Simulation summary

* amorphous In-Zn-O with In:Zn = 1:2, In atom (bonded to 5 O; 3.27 Å from the defect) at an O vacancy (charge +2; the missing O was bonded to 3 In and 1 Zn; nearest metals In at 2.3 Å, Zn at 2.5 Å, In at 2.7 Å, In at 3.2 Å and In at 3.3 Å): LAK on r2SCAN geometries (remark: such values missed their lab check, which had only other elements; a learned potential made the glass) quadrupole coupling C_Q of ¹¹⁵In 225 MHz
* the reaction cyclo[CH2CH2CHCHCH]* → CpH* + H* on Ru/Si-terminated CsCl-type RuSi(110): RPBE//rev-vdW-DF2 activation barrier from the adsorbed reactant 0.63 eV